GaKSi2S6 [P1] by hybrid DFT (HSE06) => magnetization M 0.00 μB/atom
VS2I2 [P-1] by DFT (r2SCAN) => ΔE_f -0.60 eV atom⁻¹
In2Pt2Sc [P-3m1] by DFT (PBEsol) => theoretical band gap 0.00 eV
Ba2SiTe4 (10-1) surface [P2_1/m] by r²SCAN+rVV10 => CBM depth below vacuum (semi-local functional) 2.66 eV, semilocal IP 3.97 eV